Simulation summary

According to PBEsol+DMFT, a Ni_{Fe} center in Nb2Fe3Co (R-3m, No. 166) (on 1 of 12 sublattice sites) has a largest long-lived d-shell local moment in the paramagnetic state of 0.674 μB and a largest instantaneous d-shell magnetic moment of 1.914 μB.